r2SCAN predicts that SnSbF5 (space group Cc) has a C11 of 38.6 GPa, a C12 of 4.8 GPa, a C13 of 12.2 GPa, a C22 of 26.2 GPa, a C23 of 8.1 GPa and a C33 of 34.0 GPa.
r2SCAN shifted to the HSE06 gap gives Ba2Ag2TeSeF2 (space group P4mm) a long-wavelength refractive index of 2.36, an electronic contribution to the dielectric constant of 5.59, a n(589 nm) of 2.56, a static electronic birefringence of 0.048, a double refraction for 589 nm light of 0.112 and a photon energy hν at the 1 per micron onset of direct absorption of 2.29 eV.
r2SCAN+rVV10 gives Ba2MnPuSe5 (space group Cmc21) an occupied Pu 5f band center relative to the Fermi level of -1.61 eV, an occupation n_4p per Se atom of 4.9 and an occupied Se 4p band center relative to the Fermi level of -2.30 eV.
r2SCAN predicts that ordered Cs0.75Na0.25O2 (space group I-42m) has a m* of holes parallel to the (001) plane of 34 m0 and a mh* along c of 50 m0.
r2SCAN+rVV10 gives La6Bi3Sb2Te (space group C2/m) a C44 of 60.0 GPa, a C55 of 26.1 GPa, a C66 of 22.3 GPa, a C15 of 17.3 GPa, a C25 of -9.3 GPa and a C35 of -7.6 GPa.
r2SCAN gives Y2MgZr3N6 (space group C2/m) a real part of the dielectric constant at a wavelength of 633 nm of -0.20 and an imaginary part of the relative permittivity at 633 nm of 0.94.
r2SCAN predicts that CuAgSn (space group Immm) has a ρλ figure of merit along the worst transport axis of 12.0 ×10⁻¹⁶ Ω m².
r2SCAN gives Mn3Ni (space group P63/mmc) a volume-normalized absorption cross section of a small nanosphere in water (400–700 nm) of 11 μm²/μm³ and a volume-normalized absorption cross section of a small nanosphere in water (700–1350 nm) of 4.2 μm²/μm³.
r2SCAN gives Mg4InSn (space group P4/mmm) a shear modulus of elasticity of 25.7 GPa, a Young's modulus of 64.1 GPa, a ν of 0.25, a mass density of 3.53 g/cc, a bulk modulus under hydrostatic loading of 42.4 GPa and an elastic anisotropy (universal index) of 0.24.
r2SCAN predicts that TaMn4Ir (space group F-43m) has a shortest Mn–Mn bond length of 2.40 Å, a Mn–Ir nearest-neighbor distance of 2.85 Å and a Ta–Mn nearest-neighbor distance of 2.86 Å.
r2SCAN gives SrIr4Ga6 (space group P-6m2) a reflectivity at 450 nm of 57 %, a reflectivity at 550 nm of 59 %, a reflectivity at 633 nm of 61 % and a reflectivity at 650 nm of 61 %.
r2SCAN predicts that Ba2Pd5Zn12 (space group R-3m) has a Pd–Zn nearest-neighbor distance of 2.58 Å and a Ba–Pd nearest-neighbor distance of 3.21 Å.
r2SCAN+U+rVV10 predicts that RbInVBr6 (space group P-31c) has a Vzz(Rb) of -2.86 ×10²¹ V/m², an asymmetry parameter η of the Rb EFG tensor of 0.00, a magnitude of the Rb quadrupole coupling constant of 9.25 MHz, a position of the highest-frequency peak in the rubidium NQR spectrum of 4.62 MHz, a Vzz(In) of 0.46 ×10²¹ V/m² and an asymmetry parameter η of the In EFG tensor of 0.08.
r2SCAN predicts that TiV (space group P4/nmm) has an imaginary part of the interband dielectric function at 0.5 eV of 71, an imaginary part of the interband dielectric function at 0.75 eV of 44, an imaginary part of the interband dielectric function at 1 eV of 31, an imaginary part of the interband dielectric function at 1.25 eV of 23, an imaginary part of the interband dielectric function at 1.5 eV of 19 and an imaginary part of the interband dielectric function at 2 eV of 18.
r2SCAN+rVV10 gives Sc3SBr4Cl3 (space group P3m1) an energy above the ground-state hull of 29 meV per atom, an E_coh of 4.49 eV per atom and a mass density of 3.33 g/cc.
r2SCAN+rVV10 gives CsRbCdI4 (space group P21/m) a Vzz(Cs) of -2.66 ×10²¹ V/m², an asymmetry parameter η of the Cs EFG tensor of 0.76, a magnitude of the Cs quadrupole coupling constant of 0.220 MHz, a position of the highest-frequency peak in the cesium NQR spectrum of 0.044 MHz, a Vzz(Rb) of -2.20 ×10²¹ V/m² and an asymmetry parameter η of the Rb EFG tensor of 0.32.